DFT results

Q: What does r2SCAN give for an O atom (bonded to 4 In; 3.05 Å from the defect) at interstitial H (charge -1; as a hydroxyl; nearest metals In at 2.4 Å, In at 2.5 Å, In at 2.6 Å, In at 2.9 Å and In at 3.1 Å) in a-In–Ga–Zn–O with cation ratio In:Ga:Zn = 10:1:1 (remark: such values missed their lab check; a learned potential made the glass; it may ionize in a larger cell; metals trap two of the electrons, and in HSE06 such forms are almost never as stable as charge +1; the sign means little, as η is near 1)?
A: The NQCC C_Q for ¹⁷O is 1.23 MHz and the η (EFG) is 0.90.

Task: estimate the HSE06 on r2SCAN+rVV10 geometries result for a free-standing (011) film of 4 cation layers cut from polar orthorhombic (Pca21) HfO2 (polar axis c, with 3 H2O taken up on each face and 1 × (H⁺ taken off on the positive face and H⁺ added on the negative face) per 37 Å² cell) (remark: not checked against measurements; some molecules are loosely bound and turn easily; sensitive to the arrangement of H).
Answer: vacuum level offset ΔE<sub>vac</sub> (positive polar face minus negative polar face) -0.09 eV and ΔIP vs. bare film (bulk VBM reference, mean of both surfaces) 0.09 eV

Q: What does PBE0-D3(BJ)//ωB97X-D3(BJ) give for the gas-phase dissociative electron attachment e⁻ + GeMe3Br → GeMe2Br + CH3⁻ (remark: not checked against measurements)?
A: The thermochemical threshold at 0 K is 3.36 eV.

Q: What does r2SCAN + a Boltzmann size-effect model give for beta-WB [Cmcm] ((101) top surface, current along [10-1], single crystal with fully diffuse surfaces) (remark: not checked against measurements; its bulk resistivity comes from a calculation that missed its lab check)?
A: The electrical resistivity as a 5 nm thin film at 295 K is 19.8 μΩ·cm, the electrical resistivity as a 10 nm thin film at 295 K is 16.7 μΩ·cm and the electrical resistivity as a 20 nm thin film at 295 K is 15.2 μΩ·cm.

Q: What does rev-vdW-DF2 give for the reaction 5/2 [Al(N(CH3)2)3]2(g) + TaCl5(g) → Ta(s) + 5 Al(N(CH3)2)2Cl(g) + 5 CH3NCH2(g) + 5/2 H2(g) (remark: this method missed its lab check, putting depositions too far uphill)?
A: The ΔE<sub>el</sub> for the reaction is 10.29 eV, the ΔG at 200 °C with each gas at 1 bar is 1.82 eV, the ΔG at 300 °C with each gas at 1 bar is 0.27 eV and the ΔG at 400 °C with each gas at 1 bar is -1.27 eV.

Q: What does binary-encounter-Bethe (BEB) theory on Hartree-Fock orbitals with an ωB97M-V threshold give for gaseous SnMe3(SiCl3) (name: trimethyl(trichlorosilyl)tin) (remark: not checked against measurements)?
A: The total electron impact ionisation cross-section at 70 eV is 24.1 Å², the total electron impact ionisation cross-section at 100 eV is 23.0 Å², the total electron impact ionisation cross-section at 200 eV is 17.7 Å², the total electron impact ionisation cross-section at 500 eV is 10.1 Å² and the total electron impact ionisation cross-section at 1000 eV is 6.06 Å².

Q: What does LAK on r2SCAN geometries give for a Zn atom (neighbours O at 1.94, 2.00 and 2.03 Å; nearest metal Zn at 2.74 Å; 2.17 Å from the defect) at an O vacancy holding one H (charge 0; as H on metal; the missing O was bonded to 3 In and 1 Zn; nearest metals In at 1.8 Å, Zn at 2.2 Å, In at 2.5 Å, In at 2.7 Å and In at 2.8 Å) in amorphous InGaZnO4 of low density (5.53 g/cm³) (remark: a learned potential made the glass; it may ionize in a larger cell; this form is never the stable one in HSE06)?
A: The integrated s spin density within the atom's PAW sphere is 0.057 electrons, the p-projected spin density integrated over the atomic PAW sphere is 0.056 electrons and the d-orbital spin population in the atom's PAW sphere is 0.012 electrons.

Task: estimate the DD-r2SCAN result for the Ir<sub>i</sub> defect in 4H-carborundum [P6<sub>3</sub>mc, no. 186] (net spin moment: 1 μB for charge +2, 0 μB for charge +1, metastable defect configuration for charge +1) (remark: one charge is never the lowest (negative U); a lower electronic state was found; such values missed their lab check).
Answer: vertical emission energy for radiative electron capture at charge state +2 1.05 eV, vertical optical ionization energy, electron to the conduction band, initial charge state +1 2.50 eV, vertical emission energy for radiative capture of a hole by the defect in charge state +1 1.01 eV and vertical hole photoionization energy of the defect in charge state +2 2.45 eV